First-principles data

| compound | symmetry | case | method | result |
|---|---|---|---|---|
| FePdMnAl | No. 107 | random alloy | r2SCAN meta-GGA | mean nearest neighbour distances (Fe–Fe) 2.98 Å; mean nearest neighbour distances (Fe–Pd) 3.04 Å; mean nearest neighbour distances (Fe–Mn) 2.58 Å; mean nearest neighbour distances (Fe–Al) 2.60 Å; mean nearest neighbour distances (Pd–Pd) 3.01 Å; mean nearest neighbour distances (Pd–Mn) 2.64 Å |
| ZrIr0.75Mn0.25Ge | No. 62 | random alloy | r2SCAN meta-GGA | mean nearest neighbour distances (Ir–Ge) 2.53 Å; mean nearest neighbour distances (Mn–Ge) 2.53 Å |
| La3Ir0.75Nb0.25O7 | No. 63 | random alloy | r2SCAN meta-GGA | mean nearest neighbour distances (Ir–O) 1.99 Å; mean nearest neighbour distances (Nb–O) 2.00 Å |
| Nb3Te0.75Ga0.25 | No. 223 | random alloy | r2SCAN meta-GGA | mean nearest neighbour distances (Nb–Te) 2.94 Å; mean nearest neighbour distances (Nb–Ga) 2.90 Å |
| Pb0.875Cr0.125S | No. 225 | random alloy | r2SCAN+rVV10 | mean nearest neighbour distances (Pb–S) 2.97 Å; mean nearest neighbour distances (Cr–S) 2.70 Å |
| Ta1.5Ti0.5AlC | No. 194 | random alloy | r2SCAN meta-GGA | mean nearest neighbour distances (Ta–C) 2.17 Å; mean nearest neighbour distances (Ti–C) 2.13 Å |
| Co0.746Cu0.254 | No. 225 | random alloy | r2SCAN meta-GGA | mean nearest neighbour distances (Co–Co) 2.48 Å; mean nearest neighbour distances (Co–Cu) 2.51 Å; mean nearest neighbour distances (Cu–Cu) 2.49 Å |
| Cu2Zn0.333Mg0.667SiSe4 | No. 31 | random alloy | r2SCAN meta-GGA | mean nearest neighbour distances (Zn–Se) 2.49 Å; mean nearest neighbour distances (Mg–Se) 2.58 Å |
| CuIn0.65Al0.35Te2 | No. 122 | random alloy | r2SCAN+rVV10 | mean nearest neighbour distances (In–Te) 2.80 Å; mean nearest neighbour distances (Al–Te) 2.65 Å |
| SnS0.75Te0.25 | Pnma | random alloy | r2SCAN+rVV10 | mean nearest neighbour distances (Sn–S) 2.65 Å; mean nearest neighbour distances (Sn–Te) 2.94 Å |
| Zn0.867Mg0.133O | No. 186 | random alloy | r2SCAN meta-GGA | mean nearest neighbour distances (Zn–O) 1.97 Å; mean nearest neighbour distances (Mg–O) 1.96 Å |
| Ti0.5Sn0.5S2 | No. 227 | random alloy | r2SCAN meta-GGA | mean nearest neighbour distances (Ti–S) 2.46 Å; mean nearest neighbour distances (Sn–S) 2.56 Å |
| Mo0.25Rh0.75O2 | P42/mnm | random alloy | r2SCAN+U | mean nearest neighbour distances (Mo–O) 1.97 Å; mean nearest neighbour distances (Rh–O) 1.98 Å |
| Cu0.254Pt0.746 | No. 225 | random alloy | r2SCAN meta-GGA | mean nearest neighbour distances (Cu–Cu) 2.70 Å; mean nearest neighbour distances (Cu–Pt) 2.71 Å; mean nearest neighbour distances (Pt–Pt) 2.75 Å |
| Sr2V0.375Sn0.625O4 | I4/mmm | random alloy | r2SCAN+U | mean nearest neighbour distances (V–O) 1.95 Å; mean nearest neighbour distances (Sn–O) 2.04 Å |
| V0.75Pd0.25F3 | No. 15 | random alloy | r2SCAN+U | mean nearest neighbour distances (V–F) 1.92 Å; mean nearest neighbour distances (Pd–F) 2.12 Å |
| MgGe0.625Si0.375As2 | No. 122 | random alloy | r2SCAN meta-GGA | mean nearest neighbour distances (Ge–As) 2.43 Å; mean nearest neighbour distances (Si–As) 2.36 Å |
| MgTe0.489Se0.511 | No. 216 | random alloy | r2SCAN+rVV10 | mean nearest neighbour distances (Mg–Te) 2.77 Å; mean nearest neighbour distances (Mg–Se) 2.59 Å |
| LaV0.25Ti0.75O3 | Pnma | random alloy | r2SCAN+U | mean nearest neighbour distances (V–O) 2.09 Å; mean nearest neighbour distances (Ti–O) 2.02 Å |
| Lu2Ru1.5Ti0.5O7 | Fd-3m | random alloy | r2SCAN meta-GGA | mean nearest neighbour distances (Ru–O) 1.99 Å; mean nearest neighbour distances (Ti–O) 1.96 Å |
| Sr4Hf1.429Ti1.571O10 | I4/mmm | random alloy | r2SCAN meta-GGA | mean nearest neighbour distances (Hf–O) 2.06 Å; mean nearest neighbour distances (Ti–O) 1.97 Å |
| CaV0.25Zr0.75O3 | Pnma | random alloy | r2SCAN+U | mean nearest neighbour distances (V–O) 1.98 Å; mean nearest neighbour distances (Zr–O) 2.09 Å |
| Sc0.75Hf0.25Al3 | Pm-3m | random alloy | r2SCAN meta-GGA | mean nearest neighbour distances (Sc–Al) 2.88 Å; mean nearest neighbour distances (Hf–Al) 2.88 Å |
| Ge0.622Mg0.378Te | No. 160 | random alloy | r2SCAN+rVV10 | mean nearest neighbour distances (Ge–Te) 3.00 Å; mean nearest neighbour distances (Mg–Te) 2.98 Å |
| Ga0.938Fe0.062As | No. 216 | random alloy | r2SCAN meta-GGA | mean nearest neighbour distances (Ga–As) 2.45 Å; mean nearest neighbour distances (Fe–As) 2.42 Å |
| Hg0.371Zn0.629Te | No. 216 | random alloy | r2SCAN+rVV10 | mean nearest neighbour distances (Hg–Te) 2.81 Å; mean nearest neighbour distances (Zn–Te) 2.64 Å |
| Ni0.233Rh0.767Al | Pm-3m | random alloy | r2SCAN meta-GGA | mean nearest neighbour distances (Ni–Al) 2.53 Å; mean nearest neighbour distances (Rh–Al) 2.57 Å |
| Sc0.938Mo0.062N | Fm-3m | random alloy | r2SCAN meta-GGA | mean nearest neighbour distances (Sc–N) 2.24 Å; mean nearest neighbour distances (Mo–N) 2.22 Å |
| Zr2Si0.75Co0.25 | No. 140 | random alloy | r2SCAN meta-GGA | mean nearest neighbour distances (Zr–Si) 2.82 Å; mean nearest neighbour distances (Zr–Co) 2.79 Å; mean nearest neighbour distances (Si–Si) 2.70 Å; mean nearest neighbour distances (Si–Co) 2.64 Å; mean nearest neighbour distances (Co–Co) 2.56 Å |
| Zn0.5Mg0.5Al2O4 | No. 227 | random alloy | r2SCAN meta-GGA | mean nearest neighbour distances (Zn–O) 1.95 Å; mean nearest neighbour distances (Mg–O) 1.94 Å |
| Cu2Hg0.5Fe0.5SiS4 | Pmn21 | random alloy | r2SCAN meta-GGA | mean nearest neighbour distances (Hg–S) 2.56 Å; mean nearest neighbour distances (Fe–S) 2.35 Å |
| Bi2Ge0.25Mn0.75Te4 | No. 166 | random alloy | r2SCAN+rVV10 | mean nearest neighbour distances (Ge–Te) 2.98 Å; mean nearest neighbour distances (Mn–Te) 2.93 Å |